Calculated properties

orthorhombic Mo2MnVPt4 (Cmmm, no. 65) by r2SCAN (remark: doubtful) -> lowest optical phonon at the zone centre (negative if imaginary) 75.33 cm⁻¹
Ga3B2As5 (R3m) by r2SCAN+rVV10 -> volume 18.9 Å³/atom
Cs2SnTeO6 (R3) by r2SCAN+D3(BJ) -> mean electronic relative permittivity 3.032, long-wavelength refractive index (mean over directions) 1.741, birefringence (extraordinary less ordinary index) -0.106
NbAuIn$_{2}$ (P4/mmm) by PBEsol -> resistivity times mean free path, ρλ (mean over directions) 20.45 10⁻¹⁶ Ω m², resistivity times mean free path, ρλ (in the basal plane) 21.33 10⁻¹⁶ Ω m², resistivity times mean free path, ρλ (along c) 18.91 10⁻¹⁶ Ω m², Poisson's ratio (Hill average) 0.324, longitudinal speed of sound in a polycrystal 4.215 km/s, transverse speed of sound in a polycrystal 2.151 km/s
CdAlPSe (R3m) by PBEsol -> mean electron mass 0.12 m_e
MgAgSe$_{2}$O$_{6}$ (C2/m) by SevenNet-l3i5 (machine-learned potential) (remark: without LO-TO splitting) -> top optical phonon 848 cm-1
4H-SiC (P6$_{3}$mc), +1.5% shear strain between [0001] and [1-100] by HSE06 -> mean distance to the nearest neighbour 1.877 Å, shortest distance from C to its first shell of neighbours 1.875 Å, longest distance from C to its first shell of neighbours 1.891 Å
NaZr$_{2}$AsTe$_{2}$ (R$\bar{3}$m) by HISS -> density of states within about 0.2 eV of the Fermi level 0.226 states/eV per atom